Calculated properties

methylated amorphous SiO₂ with 2.8 Si-CH₃/nm² and 1.4 OH/nm² (model of SiOCH), reaction C2H3O2* + HCl → AcOH + Cl* at a full inhibitor layer of acetic acid (bound by AcOH + OH* → C2H3O2* + H2O; 0.7 per nm²), A = 1.45 nm², P = 10 Pa
functional: transition-state theory on rev-vdW-DF2//r2SCAN+rVV10
remark: r2SCAN+rVV10 missed its lab check on layers' densities and losses; a higher saddle may lie on the way; one patch of a glass that a learned potential made; the saddle covers only part of the step; the slab may have a lower form
Arrhenius activation energy at 250 °C, relative to the adsorbed state: 0.71 eV
log10 of the first-order rate constant for reaction of the adsorbed species, in s⁻¹, at 250 °C: 3.7
log10 of the backward rate constant (s⁻¹) at 250 °C: 5.2
decadic logarithm of the reaction probability per incident molecule at 250 °C: -8.3

bare TiN(100), reaction Ru(acac)2(CO)2 → C12H13O6Ru* + H* (by C-H scission, with the H going to the surface's N; Ru(acac)2(CO)2 = bis(acetylacetonato)dicarbonylruthenium) at a full inhibitor layer of bis(dimethylamino)dimethylsilane (bound by SiMe2(NMe2)2 → SiC4H12N* + C2H6N*; 1.1 per nm²), less one molecule per cell,, 1.78 nm² cell, gas at 10 Pa
functional: transition-state theory on optB88-vdW//r2SCAN+rVV10
remark: not checked against measurements; with estimated vibrations
Arrhenius activation energy at 250 °C, relative to the adsorbed state: 1.21 eV
log10 of the first-order rate constant for reaction of the adsorbed species, in s⁻¹, at 250 °C: 1.4
log10 of the backward rate constant (s⁻¹) at 250 °C: 12.2
log10 of the site-normalised forward rate (s⁻¹) at 250 °C, reverse step neglected: 1.4

amorphous HfO2 with 6.7 OH per nm², carrying the product of Ru(dmbd)(CO)3 → Ru(dmbd)(CO)2* + CO, reaction Ru(dmbd)(CO)2* + H2 → Ru(dmbd)(CO)2(H2) (which leaves the surface), 1.19 nm² cell, gas at 10 Pa
functional: transition-state theory on optB88-vdW//r2SCAN+rVV10
remark: not checked against measurements; one patch of a glass that a learned potential made; the precursor's own reaction is doubtful
Arrhenius activation energy at 250 °C, relative to the adsorbed state: 0.64 eV
log10 of the first-order rate constant for reaction of the adsorbed species, in s⁻¹, at 250 °C: 6.6
log10 of the backward rate constant (s⁻¹) at 250 °C: 9.7
Arrhenius activation energy for product desorption into the gas phase at 250 °C: 0.80 eV
log10(k_des/s⁻¹) of the gaseous product at 250 °C: 10.1
decadic logarithm of the reaction probability per incident molecule at 250 °C: -6.7